First-principles data

Task: estimate the r2SCAN result for the (001) facet of Ti2CN (space group Pmmn) (18.1 Å film).
Answer: work function 3.82 eV

Q: What does rSCAN give for a 2D sheet of Ge2P2Te (space group P-3m1) (2 layers)?
A: The work function is 5.28 eV.

Task: estimate the PW91 result for the (110) surface of TiNbSi4 (space group F222) (8.3 Å film).
Answer: work function 4.23 eV

Task: estimate the optB88-vdW result for the (0001) surface of Pt2Bi3Sb (space group R-3) (11.9 Å film).
Answer: work function 4.36 eV

Task: estimate the rSCAN result for the (110) facet of NiMo (space group P4/mmm) (7.4 Å film).
Answer: work function 4.42 eV

Q: What does RPBE give for the (111) facet of Cu3Au-type MnPt3 (9.1 Å film)?
A: The work function is 5.00 eV.

Q: What does PBE give for the (100) facet of η2-CuAl (space group C2/m) (5.9 Å film)?
A: The work function is 4.15 eV.

Task: estimate the PBE result for the (110) facet of LiInO (space group P4/mmm) (4.1 Å film).
Answer: work function 3.69 eV